Simulation summary

r²SCAN run on cubic BN (F-43m) with Si on 3.12% of the N sites (2.7×10²¹ cm⁻³), periodic array of neutral dopants, at the undoped r2SCAN lattice, site symmetry 3m, no spin-orbit coupling (remark: not checked against measurements; another form is close in energy, and other methods may prefer it) finished: calculated mean energy of the second-lowest minority-spin Si p level in the gap (above the valence band edge) = 2.87 eV, calculated bottom of the second-lowest minority-spin Si p level in the gap (above the valence band edge) = 2.60 eV, calculated top of the second-lowest minority-spin Si p level in the gap (above the valence band edge) = 3.09 eV, filling of the second-lowest minority-spin Si p level in the gap = 0.0 %, share on Si of the second-lowest minority-spin Si p level in the gap = 27 %